Calculated properties

Calculations on the gas-phase silylation Co(Me-amd)2 + SiH4 → Co(Me-amd)(SiH3) + HMe-amd (HMe-amd: N,N'-dimethylacetamidine, Me-amd: N,N'-dimethylacetamidinate) with PBE0-D3(BJ)//ωB97X-D3(BJ) (remark: not checked against measurements) yield a 298 K reaction enthalpy of 106.4 kJ mol⁻¹.
Calculations on gaseous MoH(CO) (name: carbonylhydridomolybdenum) with G0W0@ωB97X-D3(BJ)//ωB97X-D3(BJ) (remark: not checked against measurements) yield an ionization energy of occupied level 1, counted from the highest, degenerate levels grouped of 8.1 eV, an ionization energy of occupied level 2, counted from the highest, degenerate levels grouped of 9.0 eV, an ionization energy of occupied level 3, counted from the highest, degenerate levels grouped of 9.4 eV, an ionization energy of occupied level 4, counted from the highest, degenerate levels grouped of 9.8 eV, an ionization energy of occupied level 5, counted from the highest, degenerate levels grouped of 15.6 eV and an ionization energy of occupied level 6, counted from the highest, degenerate levels grouped of 16.2 eV.